Calculated properties

CH3NH2 adsorbed on the Al/Ru termination of RuAl(110)
functional: detailed balance with unit sticking on RPBE//rev-vdW-DF2
remark: the same calculation in rev-vdW-DF2 missed its lab check on binding energies
log10 of the desorption rate constant in s⁻¹ (200 °C): 10.9
log10 of the desorption rate constant in s⁻¹ (300 °C): 11.8
log10 of the desorption rate constant in s⁻¹ (400 °C): 12.4

bare Ir(111) surface, Co atom (in C11H10Co2O5; bonded to 5 C and Co) of the adsorbed product of the step CCTBA → CO* + C11H10Co2O5* (CCTBA dissociates at its Co-C bond), 0.98 nm⁻² coverage
functional: r2SCAN ΔSCF on r2SCAN+rVV10 geometries
remark: its lab check passed, but had no case like this; its calibration, in a metal, may not carry over; the product may have lower forms; a charge-transfer final state, so the main line may lie higher; less sure for a transition metal in a compound
core-level Co 2p3/2 binding energy (from the Fermi level, calibrated to one measured line): 779.65 eV

a Ge dangling bond (backed by two Si and one Ge) with added Cl near the interface of SiO2 on relaxed Si0.5Ge0.5(001), 0.9 Å into the Si0.5Ge0.5 from interface 1
functional: HSE
remark: one site in one model; the site was built around H, so may be tight; a lower structure may be missing; not checked against measurements
passivation reaction energy (negative if exothermic) exchanging atoms with Cl2 molecules (Fermi level at mid-gap of Si0.5Ge0.5): -1.88 eV
passivation reaction energy (negative if exothermic) from HCl, releasing 1/2 H2 (Fermi level at mid-gap of Si0.5Ge0.5): -0.90 eV

monoclinic zirconium(IV) oxide, (Ta_Zr–Cl_O) defect complex, charge 0, spin 1, on the O site with 3 Zr at a mean 2.09 Å, about C1 symmetry, nucleus: Ta with 6 O at 2.10 to 2.22 Å and 1 Cl at 2.36 Å, part of the defect and with the most spin
functional: DD-PBE0 on HSE06 geometries
remark: transition-metal guests' couplings missed their lab check; much of the isotropic part may be the PAW potential's error; the PAW potential made test molecules' isotropic parts too large; the orbital term is left out, and may be large; the isotropic part lacks core polarization
isotropic ¹⁸¹Ta hyperfine coupling a: -425 MHz

reaction Ti(N(CH3)2)3Cp(g) + 2 H2(g) + 2 SiH4(g) → TiSi2(s) + 3 HCN(g) + 8 CH4(g)
functional: CCSD(T) with measured sublimation enthalpies and rev-vdW-DF2's formation energy of the solid
reaction enthalpy at 298 K: -2.78 eV

α-Al2O3 in R-3c, interstitial Fe, charge +2, atom: O with 4 Al at 1.89 to 2.06 Å and 1 Fe at 1.95 Å, 2.0 Å from the defect
functional: PBEsol ΔSCF on r2SCAN geometries
remark: such values missed their lab check; the ground state's spin is unsure
core-level O 1s binding-energy shift (relative to the perfect crystal): 1.26 eV

amine-functionalized monoclinic HfO2(001) bearing 3.8 bridging NH2 and 3.8 bridging OH groups per square nanometer, surface Hf atom (bonded to 6 O, and to O of the adsorbate; 1.6 Å below the adsorbate-free surface's top heavy atom) beside reacted CoCp(CO)2 (turned into C7H7CoNO2 (with NH2 from the slab, on Hf)), 0.95 nm⁻² coverage
functional: HSE06 ΔSCF on r2SCAN+rVV10 geometries
remark: its lab check passed, but had no case like this; the surface is metastable, as it has a lower form; its calibration, in a metal, may not carry over; other products may be lower; less sure, as electrons probably drifted into a level that the hole pulls down; less sure for a transition metal in a compound
core-level Hf 4f7/2 binding energy (from the vacuum level of the adsorbate-free surface, calibrated to one measured line): 20.83 eV

Si(110), with one H on each top Si atom, etch step (*Si)(*SiH)SiI2 → the surface without it + SiI2(g) (SiI2 leaving; once the site has reacted with 1 HI), 1.25 nm² cell
functional: r2SCAN+rVV10
zero-point correction to the activation barrier: -0.06 eV
zero-point correction to the reaction energy (to the separated products): -0.04 eV

NiSi(010) slab with one Hf atom substituted at the Ni site 0.1 Å below its Ni/Si-terminated surface, axis convention b < a < c, Hf relaxes away from the substitutional site
functional: BEEF-vdW on rescaled rev-vdW-DF2 geometries
remark: the same calculation in rev-vdW-DF2 missed its lab check on pure metals; metastable, as a structure with a displaced host atom lies lower
substitution energy (Hf taken from solid Hf, Ni returned to ferromagnetic solid Ni): 0.25 eV
segregation energy (from the like site 5.0 Å deep, negative if this site is favored): -1.82 eV

gaseous Sb(SiMe3)2, name: bis(trimethylsilyl)antimony
functional: binary-encounter-Bethe (BEB) theory on G0W0 levels//ωB97X-D3(BJ)
remark: not checked against measurements
electron energy at the peak of the ionization cross section: 62 eV

HfAl2O5 in the amorphous state, reaction Hf-O + H2 → Hf-H + H-O of one molecule with one Hf-O bond, single representative site, r(Hf–O) = 2.11 Å, 8 O on the attacked Hf, 2 Al + 1 Hf on the leaving O, angles to the bond 106°/113°
functional: PBE0-D3(BJ) on r2SCAN+rVV10 geometries
remark: a learned potential made the glass; the attacked bond doesn't fully break
theoretical gap of the cell at Γ (at the transition state): 6.07 eV
theoretical gap of the cell at Γ (in the product): 5.78 eV

O_i in the interfacial region of Al2O3 on Ge(001), 6.3 Å into the amorphous Al2O3 from interface 2, the lower (001) face of Ge against Al2O3, bonded to 1 Al + 1 O at charge 0
functional: HISS
remark: one site in one model; shallow levels aren't counted
stable charge across the gap of Ge: 0.00 e

bare Rh(111), ordered monolayer of the sulfonic acid C4H10O3S (R-SO3H → RSO3* + ½ H2, R = butyl), 4.6 molecules per nm², 2 per cell
functional: optB88-vdW on rev-vdW-DF2 geometries
remark: this kind of calculation missed its lab check; such changes were mostly too negative; noisy by about 0.05 eV
change in work function on coating: -1.33 eV

Ga2O3 in the amorphous state, O atom (bonded to 3 Ga; 3.19 Å from the defect) (the higher in coupling of 2 such) at interstitial H (charge -1; as a hydroxyl; nearest metals Ga at 2.4 Å, Ga at 2.5 Å, Ga at 2.6 Å, Ga at 2.6 Å and Ga at 2.9 Å)
functional: LAK on r2SCAN geometries
remark: such values missed their lab check; a learned potential made the glass; metals trap two of the electrons; includes a lasting rearrangement of the glass
quadrupole coupling C_Q of ¹⁷O: 3.62 MHz

wurtzite aluminium nitride in P63mc, point defect Au_Al, charge +2, spin 1, about C3v symmetry, nucleus: Au with 4 N at 2.07 to 2.10 Å, part of the defect, 2.09 Å from the atom with the most spin
functional: PBEsol on HSE06 geometries
net spin on the atom (in its Voronoi cell): 0.440 electrons

hexafluorobutadiene adsorbed on bare Pd(111), coverage 0.95 per nm², intact
functional: vdW-DF2
shortest bond from adsorbate C to surface Pd: 2.07 Å

Ru(0001) with a (2×2) O adlayer at quarter-monolayer coverage in hcp hollows, band of the C-C stretch of CH bonded to two C and Pt (mixed with the bend of CH bonded to two C and Pt; C-C stretch of CH2 bonded to C and Ru; the 4th highest in wavenumber of 4 such; one mode per cell) at the reacting site after the step Pt(MeCp)Me3 → C9H15Pt* + H* (Pt(MeCp)Me3 dissociates at a C-H bond of the ring's methyl), A_cell = 1.0 nm²
functional: rev-vdW-DF2
remark: such values missed their lab check in r2SCAN+rVV10; the product may have lower forms
harmonic wavenumber: 1209 cm-1

reaction of the OH⁻ anion with Al(NH2)2(NH3)–NHAl(NH2)2(NH3) (model compound for AlN) that cleaves the Al–N linkage in water, hydrolysis in 1 M etchant with 3 extra explicit solvent waters
functional: PBE0-D3(BJ)/SMD//B3LYP-D4
remark: this method missed its lab check; includes the metal's uptake of water; the metal may hold too few waters; forms with a further bridge, which can be much lower, were left out
Gibbs energy of the transition state relative to the separated reactants (Al-N breaks, 25 °C): -76.3 kJ/mol
Gibbs energy of the product complex relative to the separated reactants (25 °C): -107.6 kJ/mol

clean aluminum (111) surface, ordered monolayer of the thiol C6H5F9S (R-SH → RS* + ½ H2, R = 1H,1H,2H,2H-perfluorohexyl)
functional: r2SCAN+rVV10 on rev-vdW-DF2 geometries
remark: not checked against measurements; a thicker slab binds a little more weakly; a small difference, which magnifies errors
reaction energy per added molecule (on going from 2.42 to 2.90 per nm², negative if favourable): -1.8 eV
reaction energy per added molecule (on going from 2.90 to 3.63 per nm², negative if favourable): -2.4 eV

a-In–Ga–Zn–O with cation ratio In:Ga:Zn = 3:1:1, O atom (bonded to 2 In and 1 Ga; to 3 In and 1 Ga without the defect; 1.82 Å from the defect) at interstitial H (charge -1; as a hydroxyl; nearest metals Ga at 2.5 Å, In at 2.7 Å, Ga at 2.7 Å, In at 2.9 Å and Ga at 3.1 Å)
functional: r²SCAN
remark: not checked against measurements; a learned potential made the glass; it may ionize in a larger cell; metals trap two of the electrons, and in HSE06 such forms are almost never as stable as charge +1; includes a lasting rearrangement of the glass; without the cell's charged background, about 0.2 eV higher per unit of positive charge; with the core hole its sign may differ
initial-state O 1s binding-energy shift (relative to its element's mean in the defect-free film): 0.28 eV
initial-state O 1s binding-energy shift (relative to the same atom without the defect): -0.09 eV

short-circuited Ru(0001)/Hf0.5Zr0.5O2(111)/Ru(0001) capacitor with a polar Pca2_1 film, 6 cation planes thick, ordered alloy, hcp Ru strained to fit the film, abrupt single-domain model, polarization counted from cubic fluorite, with W in place of the metal of the electrode's first plane at its top interface, polarized toward the top interface, planes counted from the interface that the polarization points away from
functional: r2SCAN+rVV10
remark: not checked against measurements; the film became distorted at an interface
density of states at the Fermi level in cation plane 1: 0.083 per eV per cation
density of states at the Fermi level in cation plane 2: 0.0048 per eV per cation
density of states at the Fermi level in cation plane 3: 0.00027 per eV per cation
density of states at the Fermi level in cation plane 4: 0.00034 per eV per cation
density of states at the Fermi level in cation plane 5: 0.0075 per eV per cation
density of states at the Fermi level in cation plane 6: 0.13 per eV per cation

gas-phase ion-pair formation e⁻ + SnH(NMe2) → SnH⁻ + NMe2⁺ (rearranged) + e⁻
functional: B2GP-PLYP-D3(BJ)//ωB97X-D3(BJ)
remark: not checked against measurements
thermochemical threshold energy at 0 K: 7.43 eV

cubic wolfram in Im-3m, substitutional Fe solute on the W site at a coherent (112) twin boundary
functional: r²SCAN
magnetic moment of Fe (on the site nearest the fault plane): 2.79 μB
magnetic moment of Fe (far from the fault): 2.75 μB

bare SnO2(110) in the rutile structure, ordered monolayer of the thiol C11H25NS (R-SH → RS* + H*, R = 11-aminoundecyl, H* on a surface anion)
functional: optB88-vdW on rev-vdW-DF2 geometries
remark: this kind of calculation missed its lab check; sensitive to the slab's thickness
packing density with the lowest energy per molecule (out of 2.33, 3.11 and 4.66): 2.33 molecules/nm²

gaseous RhCl4F2
functional: ωB97M-V//ωB97X-D3(BJ)
remark: a species has a lower, rearranged form
ground-state spin multiplicity: 4

amorphous indium zinc oxide with an atomic In:Zn ratio of 5:1, O atom (bonded to 3 In; 2.39 Å from the defect) at interstitial H (charge -1; as H on metal; nearest metals Zn at 1.7 Å, In at 1.9 Å, In at 2.3 Å, In at 3.1 Å and In at 3.4 Å)
functional: LAK on r2SCAN geometries
remark: such values missed their lab check; a learned potential made the glass; usually not the lowest form at this charge
quadrupole coupling C_Q of ¹⁷O: 3.62 MHz

splitting of surface-bound SiCl3I into surface-bound SiCl2I and one chlorine adatom on the molybdenum/silicon-terminated (110) face of tetragonal MoSi2
functional: RPBE//rev-vdW-DF2
remark: not checked against measurements
reaction energy (each species adsorbed separately): -0.66 eV

an interstitial O2 molecule in amorphous In-Ga-Zn oxide (In:Ga:Zn = 2:1:3), at a site beside a void where it rests at charge 0 as a triplet O2 molecule, with O bonded to no metal, and O bonded to Zn at 2.39 Å
functional: HSE06 (relaxed in HSE06)
remark: a learned potential made the glass; not checked against measurements, and a related check on crystals missed; one site in one model; includes a lasting rearrangement of the glass
transition level below conduction band (0/-2): 0.76 eV

a-In–Ga–Zn–O with cation ratio In:Ga:Zn = 2:3:1, O atom (bonded to 1 In and 2 Ga; 3.95 Å from the defect) at interstitial H (charge -1; as H on metal; nearest metals In at 1.8 Å, Zn at 1.9 Å, Ga at 2.3 Å, In at 2.6 Å and In at 3.5 Å)
functional: LAK on r2SCAN geometries
remark: such values missed their lab check; a learned potential made the glass; usually not the lowest form at this charge; includes a lasting rearrangement of the glass
quadrupole coupling C_Q of ¹⁷O: 3.19 MHz

β-Si3N4(0001) with 6.0 NH2 and 6.0 NH per nm², C atom (in C5H4F3O2, which has no bond to the surface; bonded to H and 2 C) of reacted trifluoroacetylacetone (enol) (split into C5H4F3O2 (with no bond to the surface) and H (on N)), coverage 0.67 per nm²
functional: HSE06 ΔSCF on r2SCAN+rVV10 geometries
remark: not checked against measurements; other products may be lower
core-level C 1s binding-energy shift (relative to C bonded to H and 2 C in gaseous Htfac): -2.89 eV

bare Ge(100) slab with p(2×2) dimer buckling, surface Ge atom (bonded to 2 Ge, and to C of the adsorbate; 0.6 Å below the adsorbate-free surface's top heavy atom) beside reacted CH2 (inserted into a surface Ge-Ge bond), 0.78 nm⁻² coverage
functional: r2SCAN on r2SCAN+rVV10 geometries
remark: other products may be lower; less sure, as electrons probably drifted into a level that the hole pulls down
Bader charge of Ge (with the core hole, counting its charge): 0.17 e

amorphous In-Ga oxide (In:Ga = 1:1), O atom (bonded to 4 In; 2.23 Å from the defect) at interstitial H (charge -1; as H on metal; nearest metals Ga at 1.5 Å, In at 2.0 Å, In at 2.8 Å, Ga at 3.1 Å and In at 3.5 Å)
functional: r²SCAN
remark: such values missed their lab check; a learned potential made the glass; usually not the lowest form at this charge
quadrupole coupling C_Q of ¹⁷O: 2.03 MHz
field-gradient asymmetry η: 0.81